Calculated properties

Task: estimate the r2SCANh result for ilmenite-type ZnSiO3 (space group R-3).
Answer: net magnetization 0.00 μB per atom